The ligand transfer F* + HfCl4 → Cl* + HfFCl3, which hands Cl to a top Zn atom (originally bonded to 4 F and 1 O) on fluorinated wurtzite ZnO (10-10) surface with an F coverage of 11.9 nm⁻² (cell area 1.34 nm²) was studied in HSE06-D3(BJ)//r²SCAN+rVV10 (remark: r2SCAN+rVV10 missed its lab check on barriers; a higher saddle may lie on the way; a more strongly bound state lies off this path; the saddle may be that of another motion; the surface is metastable, as it has a lower form), where its overall barrier height with desorption, max(Ej − Ei) for state j after state i equals 1.36 eV. The etch step (*O)2Si(OH)2 + H2O(g) + H2O(g) → (*O)Si(OH)3 + *OH + H2O(g) (H2O breaking the Si-O back bond, with a second H2O as the proton's relay; once the site has reacted with 1 H2O) on non-crystalline SiO2 with free OH at an areal density of 1.4 nm⁻² (Si site with initial Si-O bond lengths of 1.61, 1.62, 1.63 and 1.63 Å, cleavage of the 1.63 Å bond, 1.45 nm² surface cell) was studied in rev-vdW-DF2//r²SCAN+rVV10 (remark: r2SCAN+rVV10 missed its lab check on barriers; a better way to the gas may need less; one patch of a glass that a learned potential made; one site of one small amorphous model; the barrier may be largely the molecule's release from another site; the surface is metastable, as it has a lower form), where its overall barrier height (greatest energy of any state above any preceding one, desorption steps included) equals 1.02 eV. F out-diffusion at the Ru(10-11) surface (1.5 × 10¹⁴ F atoms/cm², migration from the most favorable site 2.15–4.3 Å deep to the most favorable one no deeper than 2.15 Å) was studied in r²SCAN+rVV10 on rescaled rev-vdW-DF2 geometries (remark: not checked against measurements; metastable, as a structure with a displaced host atom lies lower; the saddle leads to a state with a displaced host atom), where its overall activation energy (no ZPE) equals 0.70 eV. Within rev-vdW-DF2//r²SCAN+rVV10, the ligand transfer F* + GaCl3 → Cl* + GaFCl2, which hands Cl to a top Al atom (originally bonded to 2 O and 2 F) on fluorinated α-Al2O3(0001), with 10.2 F per nm² (1.37 nm² cell) (remark: r2SCAN+rVV10 missed its lab check on barriers; a higher saddle may lie on the way; a more strongly bound state lies off this path; the starting site has a lower form) is found to have an overall barrier height with desorption, max(Ej − Ei) for state j after state i of 1.45 eV.